First-principles data

Within r2SCAN shifted to the HSE06 gap, Ag2BiF6 [C2/m, #12] is found to have a principal refractive index at 589 nm (6° from a) of 0.94, a refractive index along the b axis at 589 nm of 1.67 and a principal refractive index at 589 nm (axis nearly normal to the ab plane) of 1.77.
Within r2SCAN+rVV10 shifted to the HSE06 gap, Cs2La2CeS6 [C2/m, #12] is found to have a refractive index at 589 nm normal to the ab plane of 2.11, an a-axis refractive index at 589 nm of 2.34 and a refractive index along the b axis at 589 nm of 2.35.